DFT results

Compound; Space group; Case; Method; Strain perpendicular to the (0001) plane [%]
ordered Ba0.5Sr0.5ZnSn; P-3m1; (0001)-plane biaxial strain: -2.4%; DFT (r2SCAN); 2.169
Pb5Mg2Se2Te5; R3m; (0001)-plane biaxial strain: +0.5%; hybrid DFT (HSE06); -0.478
yttrium oxide iodide; R-3m; (0001)-plane biaxial strain: +1.2%; r2SCAN+D3(BJ); -0.619
InGa7Se5S3; P3m1; -4.5% biaxial strain in the (0001) plane; HSE06+D3; 1.982
InBi4Se7; P-3m1; (0001)-plane biaxial strain: -2%; r2SCAN+D3(BJ); 2.292
GePb8C3; P3m1; (0001)-plane biaxial strain: -1%; r2SCAN+rVV10; 0.343
Ba3SrNb2O9; P63/mmc; (0001)-plane biaxial strain: +1%; DFT (r2SCAN); -0.836
CdZn5Se4Te2; P31m; (0001)-plane biaxial strain: -1.6%; hybrid DFT (HSE06); 0.999
ZnAs2Te; R3m; -0.5% biaxial strain in the (0001) plane; HSE06+D3; 0.325
Ga; R-3m; -1.5% biaxial strain in the (0001) plane; DFT (r2SCAN); 0.671
In4Al3NAs6; R3m; +1.5% biaxial strain in the (0001) plane; DFT (r2SCAN); -0.791
Xe; P63/mmc; -1.2% biaxial strain in the (0001) plane; HSE06+D3; 0.508
TaWMo2Se8; P-6m2; (0001)-plane biaxial strain: +3%; r2SCAN+rVV10; -1.220
In5GaP6; P3m1; (0001)-plane biaxial strain: -2%; DFT (r2SCAN); 1.037